NH2-covered Ru(10-15), 1.35 nm² cell
functional: rev-vdW-DF2
average formation energy per adsorbate at a coverage of 13.3 nm⁻², relative to gas-phase NH3 and H2: -0.33 eV
average formation energy per adsorbate at a coverage of 14.8 nm⁻², relative to gas-phase NH3 and H2: -0.17 eV

an adlayer of (CH3)3CN on Si-terminated hexagonal MoSi2(10-11), 1.78 nm² cell
functional: r²SCAN+rVV10//rev-vdW-DF2
remark: not checked against measurements
coverage-dependent average formation energy per adsorbate, θ = 3.9 nm⁻², relative to CH4, NH3 and H2 in the gas phase: 2.54 eV